{"formula": "PdIr", "sg": "#164", "case": "2 + 2 superlattice", "xc": "MS2", "density of electronic states g(E) within roughly 0.4 eV on either side of the Fermi level [states/eV per atom]": 1.412}